Calculated properties

According to r2SCAN meta-GGA, CsKLi2ZrS4 in P2 has a S-site bond length averaged over the 3 nearest neighbours of 2.489 Å. According to r2SCAN+D3(BJ), GaS (gallium(II) sulfide) in C2/m has a S-site bond length averaged over the 3 nearest neighbours of 2.337 Å. According to r2SCAN meta-GGA, Ta3NbAs4S4 in Pm has a S-site bond length averaged over the 3 nearest neighbours of 2.563 Å. At the r2SCAN+D3(BJ) level, ZrSnPtS6 in Cm shows a S-site bond length averaged over the 3 nearest neighbours of 2.514 Å. At the r2SCAN+rVV10 level, Ti$_2$SnS$_6$ in C2/m shows a S-site bond length averaged over the 3 nearest neighbours of 2.478 Å.